Calculated properties

Crystal  Symmetry  Theory  DOS(E<sub>F</sub>) [per eV per atom]
TiMo3N4  Fmm2  r²SCAN  0.38
O<sub>6</sub>ScTa<sub>3</sub>  R-3, no. 148  r²SCAN  0.131